When a sheet of RhSbSe4 (C2/m) (2 layers) is calculated with N12, the theoretical bandgap is 0.7 eV. When AsNi$_5$Si (#123) is calculated with HSEsol, the theoretical bandgap is 0.0 eV. When the (10$\bar{1}$0) surface of Ag$_5$Au (#189) (d$_{slab}$ = 4.3 Å) is calculated with PBEsol, the theoretical bandgap is 0.0 eV. When a (101)-oriented film of AgPt$_4$ (thickness ≈ 10 Å, indexed as {531} in the underlying cubic cell, Rh substituted for the outermost Pt) is calculated with BEEF-vdW, the theoretical bandgap is 0.0 eV. We ran LDA on BaSrAl2Nb2O10 (C2) and found that its theoretical bandgap is 3.2 eV. We ran r²SCAN+rVV10 on Ni$_2$Pt (#12) and found that its theoretical bandgap is 0.0 eV. We ran HSEsol on the (101) surface of BaLa4 (I4/mmm) (7.3 Å film) and found that its theoretical bandgap is 0.0 eV. When O$_3$Po$_2$S (#224) is calculated with v2-sregTM, the theoretical bandgap is 0.6 eV. We ran HSE06 on the (010) surface of B$_4$Fe$_3$ (#71) (d$_{slab}$ = 4.4 Å) and found that its theoretical bandgap is 0.0 eV. When HfIn$_2$Ru$_8$Sc$_5$ (#10) is calculated with HSE06, the theoretical bandgap is 0.0 eV. When the (010) surface of Ba4Sr3Ca2 (C2/m) (10.0 Å film) is calculated with HSE06, the theoretical bandgap is 0.0 eV. When the (100) surface of iridium tetrafluoride (#43) (d$_{slab}$ = 14.0 Å) is calculated with HSE06, the theoretical bandgap is 0.8 eV.